Computed values

Calculations on lithium azide (C2/m, monoclinic) with M05 yield a computed largest E_g near the Fermi energy of 6.116 eV and a computed E_gap (HOMO-LUMO) of 6.116 eV.
Calculations on a two-dimensional (2D) nanosheet of Ag₂HfCl₆ (P3̄1m, trigonal) (1L nanosheet) with r2SCAN+rVV10 yield a computed minimum direct energy gap of 3.135 eV.
With r²SCAN, we obtain for Sr₂PdCuAs₂ (Amm2, orthorhombic) an a of 8.818 Å, a b of 4.262 Å, a c-axis length of 7.388 Å, a density of 5.920 g/cm³, a mean nearest-neighbor separation of 2.740 Å and an average nearest-neighbor distance around Cu (CN = 3) of 2.462 Å.
Calculations on Hf₄ZnGa (P4/mcc, tetragonal) with r²SCAN yield an a of 6.728 Å, a c-axis length of 5.160 Å, a density of 12.07 g/cm³, a mean nearest-neighbor separation of 2.764 Å and a shortest interatomic distance d_min of 2.580 Å.
With optB88-vdW, we obtain for a (100)-oriented surface of Mg₂LaZn₄ (I4/mmm, tetragonal) (3.5 Å thick) a N(E) within ~0.2 eV of E_F of 0.841 states/eV per atom.
With PBEsol, we obtain for a neutral Hᵢ center in SrAuZnGa₂ (I4̄m2, tetragonal) (supercell size: 25 atoms) a N(E) within ~0.4 eV of E_F of 0.396 states/eV per atom.
With r²SCAN, we obtain for a (001)-oriented surface of SiSn (I2₁3, cubic) (10.7 Å thick hydrogen-passivated film) a work function of 4.28 eV.
With HSE06, we obtain for a Ce_Ti center (6-fold site) in epsilon-titanium(II) oxide (16.7% Ce doping) (remark: doubtful: the average over energy may be far from the value at the Fermi level itself, and can even change the other way) a N(E) within ~0.4 eV of E_F of 0.087 states/eV per atom.
With HSE06, we obtain for a neutral Ti-on-Sc antisite (site 1 of 2) in Sc3TiN4 (Cmmm) (32-atom cell, from the pure elements) (remark: doubtful: it includes the strain energy of another functional's geometry) an E_form of 0.96 eV.
Calculations on La₄Al₃GaO₁₂ (P1̄, triclinic) with HSE06 (remark: doubtful) yield a hole effective mass (harmonic mean over directions) of 1.511 m0.
Calculations on Ge₂ZnO₂BrCl (P1̄, triclinic) with r2SCAN+rVV10 (remark: doubtful) yield an electron effective mass of 0.66 m0.
With BEEF-vdW, we obtain for a neutral V_O center in molybdenum trichloride oxide (C2, monoclinic) (supercell size: 30 atoms) a total spin moment per cell of 8 μB and a maximum spin magnetic moment on a single atom of 1.688 μB.
Calculations on CdHg₄SeTe₄ (P1, triclinic) with r²SCAN yield an E_mix (ref. Cd₅SeTe₄ and Hg₅SeTe₄, both I4̄) of 1.670 meV/atom.
Calculations on a Ca_K center (site 1 of 2) in K₂BaSnI₆ (R3, rhombohedral) (site fraction 1/6) with PBEsol yield a total spin moment per cell of 1 μB and a maximum spin magnetic moment on a single atom of 0.349 μB.
With LDA, we obtain for a (010)-oriented surface of AgCdInS₃ (Cm, monoclinic) (6.1 Å thick) an E_vac − E_CBM of 4.70 eV.
Calculations on a Pb_Mg center in MgYAu₂ (P6₃/mmc, hexagonal) (site fraction 1/8) with SCAN+rVV10 yield a N(E) within ~0.4 eV of E_F of 0.472 states/eV per atom.